formula & symmetry & functional & remark & magnetization M [μB per atom] \\
\hline
CdSnP2 chalcopyrite & - & HSE06 & - & 0.00 \\
PbHfO4 & I41/a & r2SCAN+rVV10 & - & 0.00 \\
RbPrTe4 & P4/nbm & r2SCANh & 4f moments left out & 0.00 \\
CuGa5Se8 & C2 & r2SCAN & - & 0.00 \\
NbPt3 & I4/mmm & r2SCAN & - & 0.00 \\
Sr2AgCd & Amm2 & r2SCAN+rVV10 & - & 0.00 \\
LiEu4B3N6 & Im-3m & r2SCAN & - & 2.00 \\
BaIn2P2 & P63/mmc & r2SCAN+rVV10 & - & 0.00 \\
ScVO4 & Cmcm & r2SCAN & - & 0.00 \\
CaY2Te4 & P2/m & HSE06 & - & 0.00 \\
KGa(SO4)2 & C2/m & r2SCAN & - & 0.00 \\
NbOs & Pm-3m & r2SCAN & - & 0.00 \\
Ba3ZnO4 & R-3c & r2SCAN & - & 0.00 \\
Y6Cu2Ag & Immm & r2SCAN & - & 0.00 \\
Cd3BeTe4 & P-43m & r2SCAN & - & 0.00 \\
KAlSe2 & I4/mcm & r2SCAN & - & 0.00 \\